Simulation summary

When the removal of one surface atom as CuCl(g) on Cl-covered Cu(100) at a coverage of 3.9 Cl atoms/nm², starting from the clean surface (surface area of 1.01 nm² per cell) is calculated with RPBE//r²SCAN+rVV10 (remark: not checked against measurements; an upper bound), the removal energy (at the easiest site found, with any ligands taken from the surface) is 2.79 eV.